First-principles data

Ti5Mn24 [I-43m] was studied in DFT-r2SCAN, where its minimum Mn–Mn interatomic distance equals 2.38 Å and its Ti–Mn nearest-neighbor distance equals 2.72 Å. BaAg₄Al₆ [P6̄m2, No. 187] was studied in DFT-r2SCAN, where its n(Ba 5p) per atom summed over filled states equals 5.9, its occupied Ba 5p band center relative to the Fermi level equals -13.50 eV, its n(Ag 4d) per atom summed over filled states equals 9.7, its occupied Ag 4d band center relative to the Fermi level equals -5.92 eV, its n(Al 3p) per atom summed over filled states equals 2.4 and its occupied Al 3p band center relative to the Fermi level equals -3.52 eV. Within DFT-r2SCAN, BaLaAgSi₃ [Fmmm, No. 69] is found to have a D(EF) of 0.56 per eV per atom. Within r2SCAN+rVV10, CsAuCl₂ [P6₃/mmc, No. 194] is found to have a Vzz(Cs) of 8.65 ×10²¹ V/m², an EFG asymmetry parameter η at the Cs site of 0.00, an absolute value of the nuclear quadrupole coupling constant of cesium of 0.717 MHz, a highest pure quadrupole resonance frequency of cesium of 0.154 MHz, a Vzz(Cl) of 17.6 ×10²¹ V/m² and an EFG asymmetry parameter η at the Cl site of 0.00.